Eliashberg theory (on r2SCAN's linear response, with PBEsol's spin-orbit correction) gives the hafnium titanium carbide HfTi3C4 (space group No. 221) a Sommerfeld coefficient γ in r2SCAN, with any correction for spin-orbit coupling of 2.77 mJ/(mol K²), a superconducting temperature by anisotropic Eliashberg theory in r2SCAN, with any correction for spin-orbit coupling of 0.0 K, an electron-phonon coupling λ of 0.21, a superconducting temperature by isotropic Eliashberg theory of 0.0 K, a product of λ and the phonons' mean square energy in r2SCAN, with any correction for spin-orbit coupling of 594 meV² and a logarithmic mean energy of the phonons that couple in r2SCAN, with any correction for spin-orbit coupling of 44.1 meV.